First-principles data

interstitial H near the interface of GeO2 on Ge(001), 0.3 Å into the amorphous GeO2 from interface 1, bonded to 1 O at charge +1, bonded to 1 Ge at charge -1 by HSE06 hybrid DFT (remark: one site in one model; the H stays a proton, with its electrons on the stack's own atoms; this method missed its lab check) → isotropic 73Ge hyperfine parameter at the most spin-polarized atom in charge state 0 -194.5 MHz